{"formula": "dangling bond of N3≡Ga• type near the Si3N4 interface with both polar faces of GaN", "case": "0.6 Å into the GaN from interface 1, the Ga face, (0001), of GaN against Si3N4, total charge +1, reaction: Ga-H + H on an anion → bare Ga + H2", "xc": "HSE06", "remark": "one path at one site in one model; not checked against measurements", "initial-state energy relative to an isolated neutral dangling bond, gas-phase H2 and a hole at the valence-band maximum of GaN [eV]": -1.63, "relative TS energy (reference: neutral dangling bond alone + H2 gas + hole at E_v of GaN) [eV]": -1.27, "final-state energy relative to the isolated neutral dangling bond, gas-phase H2 and a hole at the GaN VBM [eV]": -2.23}